Calculations on a surface Si atom (bonded to 4 O, and to N of the adsorbate; 1.5 Å below the adsorbate-free surface's top heavy atom) beside intact adsorbed SiMe3(NMe2) on dried non-crystalline SiO₂ with strained, surface-exposed Si and free OH at an areal density of 1.4 nm⁻² (coverage 0.69 per nm²) with r2SCAN on r2SCAN+rVV10 geometries (remark: one small patch, and a learned potential made the glass; the surface is metastable, as it has a lower form) yield a net Bader charge of the silicon atom in the ground state of 3.20 e and a Si Bader charge (core-hole state, incl. hole charge) of 3.22 e. With r2SCAN on r2SCAN+rVV10 geometries, we obtain for a surface Si atom (bonded to 3 Si, and to Si of the adsorbate; 0.3 Å below the adsorbate-free surface's top heavy atom) beside intact adsorbed Si2Cl6 on unpassivated silicon (100) in the p(2×2) tilted-dimer structure (coverage 0.85 per nm²) (remark: at best metastable, as a reacted form is lower) a net Bader charge of the silicon atom in the ground state of 0.20 e and a Si Bader charge (core-hole state, incl. hole charge) of -1.38 e.